Simulation summary

tetragonal MgGaAlSe4 in I-4, at 1 GPa; DFT-PBEsol; wavenumber of the lowest-lying optical phonon at the Brillouin zone centre (negative if imaginary) 77.68 1/cm; mean electronic dielectric constant ε∞ 6.358; n∞ (orientational average) 2.522; extraordinary minus ordinary refractive index 0.051
monoclinic ZrSi5Ge6 in C2; DFT-PBEsol; wavenumber of the lowest-lying optical phonon at the Brillouin zone centre (negative if imaginary) 38.59 1/cm
trigonal PtS2 in P-3m1, -1.6% uniaxial strain along [1-100]; PBE+D3(BJ); wavenumber of the lowest-lying optical phonon at the Brillouin zone centre (negative if imaginary) 292.4 1/cm
AuCu3-type YSn3, -3.6% uniaxial strain along [111], other dimensions held; DFT-PBEsol; wavenumber of the lowest-lying optical phonon at the Brillouin zone centre (negative if imaginary) 80.67 1/cm